Computed values

[PET-OMat-S (machine-learned potential)] Si4TiV [P21/m]: incompressibility = 141 GPa
[HSE06] TiO2-II [Pbcn], (100) surface, 9.1 Å film: CBM depth below vacuum = 4.89 eV; vs experiment: TiO2 (phase not stated): electron affinity = 4.1 eV